compound	space group	system	theory	minimum optical phonon frequency ω_min at the Γ point (imaginary modes negative) [1/cm]
Ag2ZnPbS4	I-4	-1% biaxial strain in the (001) plane	DFT-r2SCAN	30.39
trigonal Cu2NbAs2	P-3m1	-	MACE-MPA-0 (machine-learned potential)	71.44
Co5Al4Ge	P4/mmm	-	MACE-MPA-0 (machine-learned potential)	92.97
rhombohedral AuAlTe2	R-3m	-	DFT-PBEsol	46.19
tetragonal CaRuNiGa2	I-4m2	-	SevenNet-l3i5 (machine-learned potential)	84.42
rhombohedral NiSnF6	R-3	-	SevenNet-l3i5 (machine-learned potential)	99.63
CrB-type YGe	-	ε_[100] = -1.2%, uniaxial	DFT-HSE06	111.5
hexagonal Ti3Co2Ga3	P-62m	-	DFT-HSE06	123.4